{"formula": "molybdenum nitride Mo2N", "sg": "R-3m", "xc": "r2SCAN", "average atomic basin volume of molybdenum from Bader analysis [Å3]": 13.5, "average atomic basin volume of nitrogen from Bader analysis [Å3]": 8.8}
{"formula": "americium titanium oxide Am2Ti2O7", "sg": "Cmc21", "xc": "r2SCAN", "average atomic basin volume of americium from Bader analysis [Å3]": 17.1, "average atomic basin volume of titanium from Bader analysis [Å3]": 6.8, "average atomic basin volume of oxygen from Bader analysis [Å3]": 12.3}